Calculated properties

A B dopant on a S site (B_S) in Ge₄Se₃S (space group P1̄) (ordered alloy) was studied in r2SCAN+rVV10, where its nearest-neighbor B-Ge distance (charge state -3) equals 2.08 Å and its Δr(B) from the lattice site, q = -3 equals 0.21 Å.